DFT results

r2SCAN gives a (10-10) slab of CaRh₃Ga₂ (space group P6/mmm, hexagonal) a surface formation energy of 1.6 J/m^2. r2SCAN predicts that VO (space group C2/m, monoclinic) has a net spin moment of 0.0 Bohr magnetons per atom. r²SCAN+rVV10 gives MoIn₃₁Sn₁₆Te₁₆ (space group P2, monoclinic) a ρ_calc of 5.53 g/cm³, an E_hull (compound itself excluded from the hull) of 67 meV atom⁻¹, an atomisation energy per atom of 3.02 eV atom⁻¹ and an electronic DOS g(E_F) of 0.00 per eV per atom. r2SCAN gives Hf₃O (space group P6₃22, hexagonal) a volume per atom of 17 A^3/atom. r²SCAN+rVV10 predicts that CuBS2 (space group Pmc21) has a net spin moment of 0.0 Bohr magnetons per atom. r2SCAN predicts that the (001) surface of ZrSiS (space group P4/nmm) (remark: on (001), next to S and Zr) has a dissociative adsorption barrier of gas-phase H₂ (r2SCAN) of 1.83 eV, an E_TS(H₂ dissociation, r²SCAN) of 1.83 eV and a final-state energy for H₂ dissociation onto adjacent sites (r2SCAN) of 1.64 eV. r2SCAN gives a (101) slab of KCu₄Se₃ (space group P4/mmm, tetragonal) a work function of 4.0 eV. r2SCAN predicts that NiCu₄Zn (space group P-6, hexagonal) has a calculated band gap of 0.0 eV. r2SCAN gives a (01-18) slab of Hf₂IrPdSnAs (space group R3m, rhombohedral) (remark: may be polar) a surface formation energy of 1.8 J/m^2. r²SCAN+rVV10 gives the (101) surface of Ra(NO3)2 (space group P21/m) a surface formation energy of 0.2 J/m^2. r2SCAN gives Ti₂Mo₂C₃As₂ (space group P-3m1, trigonal) a volume per atom of 12 A^3/atom. r2SCAN gives LiAlGeTe₄ (space group I-4, tetragonal) a modulus of rigidity of 11 GPa and an E-modulus of 28 GPa. HSE06 gives Tl₂WO₄ (space group C2, monoclinic) a calculated band gap of 4.3 eV. In the lab, SiC (F-43m) shows a shear modulus of 168 GPa (β, ZnS type) and a Young's modulus of 440 GPa (polycrystal, CVD, over 99.99% dense). r2SCAN gives 3C-SiC (space group F-43m) a modulus of rigidity of 203 GPa and an E-modulus of 469 GPa. r2SCAN gives Ca₆Ga₂O (space group P2₁/c, monoclinic) a volume per atom of 26 A^3/atom. r2SCAN gives KAuC (space group Cmcm) a modulus of rigidity of 22 GPa and an E-modulus of 54 GPa. r2SCAN gives Sn₄B₂O₁₁ (space group P2, monoclinic) an enthalpy of formation of -2.0 eV atom⁻¹. r²SCAN+U gives KBaNiUO6 (space group P4/nmm) a ρ_calc of 6.87 g/cm³ and an E_hull (compound itself excluded from the hull) of 65 meV atom⁻¹. r2SCAN gives Ni₂BeGe (space group Fm-3m, cubic) a calculated band gap of 0.0 eV. r²SCAN+rVV10 predicts that K4SnSe4 (space group P-43n) has an incompressibility of 21 GPa. r2SCAN gives Cu₂₉Be₃Ge₄ (space group Cm, monoclinic) a net spin moment of 0.0 Bohr magnetons per atom. r²SCAN+rVV10 predicts that K₂SnS₃ (space group P-1, triclinic) has an enthalpy of formation of -1.1 eV atom⁻¹. HSE06 predicts that Li₂AgGaSiS₅ (space group P2₁, monoclinic) has a calculated band gap of 3.3 eV. r²SCAN+rVV10 gives Ca3Pb2As2Se2 (space group P-3m1) a ρ_calc of 5.70 g/cm³ and an atomisation energy per atom of 4.11 eV atom⁻¹.